We ran r2SCAN+rVV10 on a substrate-free HfO<sub>2</sub> film with a thickness of 2 cation layers, cut parallel to the (100) plane of the polar Pca21 crystal (polar axis c, with 2 × (O replaced by 2 F) on each face per 25 Å² cell) (remark: not checked against measurements) and found that its mean Bader charge of the cations in cation layer 1, counted inward from the surface and averaged over the two faces is 2.75 e. We ran r2SCAN+rVV10 on a freestanding (-101)-oriented monoclinic ZrO<sub>2</sub> (P21/c) thin film with a thickness of 10 cation layers (bare) (remark: not checked against measurements) and found that its mean Bader charge of the cations in cation layer 1, counted inward from the surface and averaged over the two faces is 2.59 e, its mean Bader charge of the cations in cation layer 2, counted inward from the surface and averaged over the two faces is 2.66 e, its mean Bader charge of the cations in cation layer 3, counted inward from the surface and averaged over the two faces is 2.67 e, its mean Bader charge of the cations in cation layer 4, counted inward from the surface and averaged over the two faces is 2.68 e and its mean Bader charge of the cations in cation layer 5, counted inward from the surface and averaged over the two faces is 2.67 e. When a free-standing (110) slab of tetragonal (P42/nmc) Hf<sub>0.5</sub>Zr<sub>0.5</sub>O<sub>2</sub> with 6 cation layers (indexed on a 3.6 × 3.6 × 5.2 Å cell, Hf and Zr in alternate planes, with 2 × (O added as a peroxide) on each face per 26 Å² cell) is calculated with r2SCAN+rVV10 (remark: not checked against measurements; it may have no barrier to the lower form; only metastable), the mean Bader charge of the cations in cation layer 1, counted inward from the surface and averaged over the two faces is 2.59 e, the mean Bader charge of the cations in cation layer 2, counted inward from the surface and averaged over the two faces is 2.67 e and the mean Bader charge of the cations in cation layer 3, counted inward from the surface and averaged over the two faces is 2.68 e.